DFT results

| Crystal | Symmetry | Theory | Remark | Calculated band gap [eV] |
|---|---|---|---|---|
| NaBe2F5 | Cm | r2SCAN+rVV10 | - | 7.25 |
| Cu2MnTe2 | C2/m | HSE06 hybrid DFT | - | 0.97 |
| RbAu3Te2 | P-3m1 | HSE06 hybrid DFT | - | 1.85 |
| PrKGeSe4 | P21, no. 4 | HSE06 hybrid DFT | 4f levels left out | 2.62 |
| BaAu2SnS4 | I222 | HSE06 hybrid DFT | - | 1.86 |
| CaYO4N | Cm, no. 8 | HSE06 hybrid DFT | - | 3.95 |
| CrMnRuIn | F-43m | r2SCAN meta-GGA | - | 0.00 |
| Na6BiAs | P-6m2 | HSE06 hybrid DFT | - | 0.27 |
| CsC2N3 | R3 | HSE06 hybrid DFT | - | 3.48 |
| NbCs2OBr5 | I4mm, no. 107 | GW (G0W0@r2SCAN) | - | 3.77 |
| Bi4Au3La3 | I-43d, no. 220 | HSE06 hybrid DFT | - | 0.77 |
| K2(N3)Br | P4/mbm | HSE06 hybrid DFT | - | 5.06 |
| FeP2S2 | P21/c, no. 14 | HSE06 hybrid DFT | - | 1.73 |
| NiTlCl3 | P63/mmc, no. 194 | r2SCAN+rVV10 | - | 2.37 |
| IrBiSe | Pmn21, no. 31 | HSE06 hybrid DFT | - | 0.16 |
| ZrHf2N4 | Cmcm, no. 63 | HSE06 hybrid DFT | - | 0.71 |